Simulation summary

Calculations on Ru₃RhCo₆ in P3m1 (+1.5% uniaxial strain parallel to [11̄00]) with DFT (PBEsol) (remark: doubtful) yield an average DOS within approximately ±0.2 eV of the Fermi level of 1.086 states/eV per atom and an elastic strain energy of 9.815 meV per atom.
With r2SCAN meta-GGA, we obtain for IrAl₂ in Fm3̄m (+2% [111] uniaxial strain, lateral dimensions fixed) an average DOS within approximately ±0.2 eV of the Fermi level of 0.404 states/eV per atom, a Fermi-surface average of v_F of 8.819 10⁵ m/s, an elastic strain energy of 4.493 meV per atom and a uniaxial normal stress (compression negative) of 4.274 GPa.
Calculations on Ti₂ZrSe₂Te₄ in P3m1 with DFT-LDA yield an average DOS within approximately ±0.2 eV of the Fermi level of 0.718 states/eV per atom.
With MS1, we obtain for CrFe₅Al₂ in I4/mmm (-1.2% uniaxial strain parallel to [001]) an average DOS within approximately ±0.2 eV of the Fermi level of 0.402 states/eV per atom, a spin polarization ratio near the Fermi energy of 76.69 % and a maximum local spin moment of 2.540 Bohr magnetons.